DFT results

[r2SCAN] SnCd2Sc (P4/mmm, tetragonal): bare intraband plasma frequency ħω_p = 5.29 eV, minimum principal-axis bare plasma energy ħω_p,min = 4.77 eV, energy of the lowest plasmon mode = 12.18 eV, localised surface plasmon Q factor (−ε_1/ε_2) for 633 nm light = 0.46, solar absorptance α_s (opaque) = 36 %, daylight transmission at 10 nm thickness = 20 %
[GW (G0W0 from r²SCAN)] PdLi2F6 (P42/mnm, tetragonal): theoretical bandgap energy = 5.83 eV
[r²SCAN+rVV10] InLaTe2 (Amm2, orthorhombic): main component V_zz of the EFG tensor at La = 2.08 ×10²¹ V/m², η of the EFG at La = 0.31, magnitude of the La quadrupole coupling constant = 10.4 MHz, max. NQR freq. (La) = 2.20 MHz, main component V_zz of the EFG tensor at In = -13.6 ×10²¹ V/m², η of the EFG at In = 0.34
[r²SCAN+rVV10] La2SbTe (R-3m, rhombohedral): bulk modulus B_0 = 59 GPa
[r2SCAN] AlPd2La5 (I4/mcm, tetragonal): Fermi-level DOS projected onto La 5d orbitals (per eV per La atom) = 0.68, Fermi-level DOS projected onto La 4f orbitals (per eV per La atom) = 0.073, Fermi-level DOS projected onto Pd 4d orbitals (per eV per Pd atom) = 0.091, Fermi-level DOS projected onto Al 3p orbitals (per eV per Al atom) = 0.41
[r2SCAN] PdAg2F7 (C2/c, monoclinic): depth of the opposite-spin VBM below the overall VBM = 0.12 eV, E_CBM(opposite spin) − E_CBM = 0.85 eV
[r²SCAN+rVV10] Pd3CoTe8 (C2/m, monoclinic): width of the photon-energy range with hyperbolic dispersion = 0.00 eV, absorptive part ε_2 of the interband dielectric function averaged from 800 to 2500 nm = 49
[r2SCAN] Li3Mg2SbS6 (C2/m): CB effective mass m_e* at 3° from the a* direction = 0.69 m_e, m_e*[010] = 0.82 m_e, effective mass of electrons at an angle of 3° to the crystallographic c axis = 1.4 m_e